First-principles data

wurtzite GaN (P63mc), v_N-As_N complex, overall spin moment 1 μB when the defect charge is +2, 0 μB when it is +1 by HISS (remark: one charge is never the lowest (negative U); such values missed their lab check) => 0 K emission peak width (FWHM) for capture of a CBM electron by the +2 charge state 0.42 eV
α-Al2O3, v_O-F_O complex, overall spin moment 1 μB when the defect charge is 0, 0 μB when it is -1 by HSE06 hybrid DFT (remark: such values missed their lab check) => emission linewidth at 0 K for hole capture by the -1 charge state 0.73 eV
β-Si3N4 (P63/m), H_i-Ge_Si complex, overall spin moment 1 μB when the defect charge is 0, 0 μB when it is -1 by r2SCAN meta-GGA (remark: it has rearranged away from the named sites; one charge is never the lowest (negative U); such values missed their lab check) => 0 K emission peak width (FWHM) for capture of a CBM electron by the 0 charge state 0.58 eV, emission linewidth at 0 K for hole capture by the -1 charge state 0.51 eV
w-AlN, v_N-Ge_Al complex, spin magnetic moments of 1 and 0 μB in charge states -1 and -2, respectively, metastable in charge state -1 by HSE06 hybrid DFT (remark: one charge is never the lowest (negative U); such values missed their lab check) => emission linewidth at 0 K for hole capture by the -2 charge state 0.47 eV
baddeleyite-type HfO2, Cu_i-Sc_Hf complex, overall spin moment 1 μB when the defect charge is +1, 0 μB when it is 0 by HSE06 hybrid DFT (remark: the host also self-traps holes; such values missed their lab check) => emission linewidth at 0 K for hole capture by the 0 charge state 0.49 eV
ZrHfO4 (Pc), v_O-v_O complex, O site with Hf×2, Zr×1 at ⟨d⟩ = 2.11 Å plus O site with Hf×2, Zr×2 at ⟨d⟩ = 2.19 Å, spin moment 0 μB at q = -2, 1 μB at q = -3 by HSE06 hybrid DFT (remark: one charge is never the lowest (negative U); the host also self-traps holes; such values missed their lab check) => emission linewidth at 0 K for hole capture by the -3 charge state 0.47 eV
diamond cubic Si (Fd-3m), Sn_Si-In_Si complex, overall spin moment 1 μB when the defect charge is 0, 0 μB when it is -1 by r2SCAN meta-GGA (remark: the pair isn't bound at some charges; such values missed their lab check) => 0 K emission peak width (FWHM) for capture of a CBM electron by the 0 charge state 0.13 eV, emission linewidth at 0 K for hole capture by the -1 charge state 0.07 eV
4H-SiC, v_Si-Ga_Si complex, at the h site of Si and the k site of Si, spin moment 3 μB in charge state -2 and 2 μB in charge state -3 by r2SCAN meta-GGA (remark: the spin is unsure; the pair isn't bound at some charges; such values missed their lab check) => emission linewidth at 0 K for hole capture by the -3 charge state 0.37 eV